Cu6ZnGe (P-6m2), uniaxial strain ∥ [0001]: +2% / PBEsol / a: 5.122 Å / c: 4.265 Å / volumetric mass density: 8.896 g/cm^3 / average distance from each atom to its closest neighbor: 2.546 Å / shortest Ge nearest-neighbour distance: 2.561 Å / largest Ge–ligand distance in the first coordination shell: 2.605 Å
Zn8S5Se3 (P3m1) / PBEsol / a: 3.861 Å / c: 25.27 Å / volumetric mass density: 4.683 g/cm^3 / average distance from each atom to its closest neighbor: 2.345 Å / shortest S nearest-neighbour distance: 2.313 Å / largest S–ligand distance in the first coordination shell: 2.346 Å
CuIn (P4/mmm) / PBE (remark: doubtful) / a: 3.070 Å / c: 3.767 Å
HfVNb2Si4 (Pmmm), at 20 GPa / PBE / a: 3.477 Å / length of lattice vector b: 4.382 Å / c: 7.363 Å / volumetric mass density: 7.808 g/cm^3 / average distance from each atom to its closest neighbor: 2.504 Å / mean distance between the vanadium site and the 12 closest atoms: 2.694 Å